First-principles data

Task: estimate the TM result for MgLaPt4Al2 [R-3m, No. 166].
Answer: mean density of states in a window of roughly ±0.4 eV centred on EF 0.390 states/eV per atom

Q: What does DFT (r2SCAN) give for a (010)-oriented surface of MnRhP [Pnma, No. 62] (3.6 Å slab)?
A: The electron work function is 4.48 eV.

Q: What does DFT (r2SCAN) give for TiSn7O16 [C2]?
A: The mixing energy relative to TiO2 and SnO2 in the Pbcn structure is 8.457 meV atom⁻¹.

Q: What does DFT (r2SCAN) give for CdInAsS [R3m, No. 160]?
A: The me* is 0.06 m_e.